DFT results

substitutional Cl on the Al site at the Σ3 (111)[1-10] symmetric tilt grain boundary of CsCl-type RhAl, Γ = 1/0.61 atoms/nm² | PBEsol (remark: not checked against measurements) | E<sub>seg</sub> at the most stable segregation site, relative to a substitutional site in bulk RhAl (negative if bound) -1.33 eV
Mn-for-Rh substitution at the coincidence-site-lattice interface of RhAl(110) with O-terminated α-quartz SiO<sub>2</sub>(0001), substituting for Rh 0.3 Å from the interface plane, towards the SiO2, one solute atom per 1.25 nm², matched at 10:6 surface cells, rotated by 0°, SiO2 strained by 0.9% and -1.1% | r2SCAN (remark: not checked against measurements; an idealized interface, with no sites tried inside the SiO2; the partner has distorted; the solute relaxes over 1 Å off that site) | segregation energy relative to a substitutional site in bulk RhAl (negative = favorable segregation) -1.53 eV